Simulation summary

* NiS6Ti3 (R-3, no. 148): r²SCAN total magnetic moment per atom 0.03 μB/atom
* Tl6UO12 (R-3): r²SCAN total magnetic moment per atom 0.00 μB/atom
* La2W3O12 (lanthanum(III) tungstate) (C2/c, no. 15): r²SCAN total magnetic moment per atom 0.00 μB/atom
* ClF6OV (Pm, no. 6): r²SCAN+D4 total magnetic moment per atom 0.00 μB/atom
* HgMoO4 (Pmn21): r²SCAN+D4 total magnetic moment per atom 0.00 μB/atom
* 2H-molybdenum(IV) telluride: r²SCAN total magnetic moment per atom 0.00 μB/atom
* Cs2MgO4Si (Cmc2_1, no. 36): r²SCAN total magnetic moment per atom 0.00 μB/atom
* Nb2PTe2 (R-3m, no. 166): r²SCAN+rVV10 total magnetic moment per atom 0.00 μB/atom
* S4Sc5 (P-3m1, no. 164): GGA-PBEsol total magnetic moment per atom 0.00 μB/atom
* MgPdPtSn2 (P3m1): r²SCAN total magnetic moment per atom 0.00 μB/atom
* Ga3LiSb2Se2 (P-4m2, no. 115): r²SCAN total magnetic moment per atom 0.00 μB/atom
* AsO6Sb3 (P-1, no. 2): r²SCAN total magnetic moment per atom 0.00 μB/atom
* sulvanite copper niobium sulfide (P-43m, no. 215): r²SCAN total magnetic moment per atom 0.00 μB/atom
* BeCu2Pt2Si (P4/mmm, no. 123): r²SCAN total magnetic moment per atom 0.00 μB/atom
* FNiPYb (P4/nmm, no. 129): r²SCAN total magnetic moment per atom 0.00 μB/atom
* Te2Y (P4/nmm, no. 129): r²SCAN+rVV10 total magnetic moment per atom 0.00 μB/atom
* Zn7Nb2N8 (F-43m): r²SCAN total magnetic moment per atom 0.00 μB/atom
* Bi3ClO2S2 (P4/nmm, no. 129): r²SCAN+rVV10 total magnetic moment per atom 0.00 μB/atom
* Ga2AlO2 (P-3m1): r²SCAN+rVV10 total magnetic moment per atom 0.00 μB/atom
* 2H-zinc monosulfide: r²SCAN+rVV10 total magnetic moment per atom 0.00 μB/atom
* AgBi2K4Sn (Pma2, no. 28): r²SCAN+rVV10 total magnetic moment per atom 0.00 μB/atom
* K2PdCl4 (P4/mmm): r²SCAN total magnetic moment per atom 0.00 μB/atom
* AsGeNi2 (P-6m2, no. 187): r²SCAN total magnetic moment per atom 0.00 μB/atom
* AsILa4O4 (Cmmm, no. 65): r²SCAN+rVV10 total magnetic moment per atom 0.00 μB/atom